DFT results

BaZn(BO₃)F in P6̄; DFT (r2SCAN); band gap temperature coefficient near 300 K at fixed lattice (r2SCAN phonons): -1.332 meV/K